Computed values

DFT (PBE) run on K(110) surface (space group Im-3m), 14.8 Å film finished: surface energy σ = 0.10 J/m2 [expt.: K (bcc, Im-3m): mean surface energy = 0.149 J/m²]
SevenNet-0 (machine-learned potential) run on ordered Al0.4In0.2Ga0.4P0.6As0.4(010) surface (space group Cm), 6.0 Å film finished: surface energy σ = 0.64 J/m2